Computed values

InGaZnO$_{4}$ (amorphous, low density, 5.24 g/cm³), O atom (neighbours Ga at 1.83 Å (which has 4 O), Zn at 1.90 Å (3 O), In at 2.07 Å (6 O); 2.95 Å from the defect) at an O vacancy holding one H (charge -1; as H on metal; the missing O was bonded to 2 Ga and 2 Zn; nearest metals Ga at 1.8 Å, Zn at 2.5 Å, Ga at 2.9 Å, In at 3.3 Å and Zn at 3.5 Å) by LAK on r²SCAN geometries (remark: such values missed their lab check; a learned potential made the glass; it may ionize in a larger cell; metals trap two of the electrons, and in HSE06 such forms are almost never as stable as charge +1; includes a lasting rearrangement of the glass) -> C_Q(¹⁷O) 3.81 MHz, η$_{Q}$ 0.47